Simulation summary

Hf0.25Zr0.75O2:Y (Pca2₁, 6.25% cation-site substitution, 1.56% of O sites vacant for charge balance), stress-free, one quasi-random Zr23Hf7Y2O63 cell by r2SCAN+rVV10 => effective coordination number of yttrium 6.4, average length of bonds to Y 2.259 Å, effective coordination number of zirconium 6.7, average length of bonds to Zr 2.145 Å, effective coordination number of hafnium 6.6, average length of bonds to Hf 2.126 Å
(Y, Mo)-codoped t-HfO2 (P42/nmc) with dopants on 12.5% and 6.25% of cation sites, respectively, stress-free, one quasi-random Hf26Y4Mo2O64 cell by r2SCAN+rVV10 (remark: the tetragonal cell is distorted, and is tetragonal only on average) => effective coordination number of yttrium 7.6, average length of bonds to Y 2.305 Å, effective coordination number of hafnium 6.7, average length of bonds to Hf 2.141 Å, effective coordination number of molybdenum 4.5, average length of bonds to Mo 1.832 Å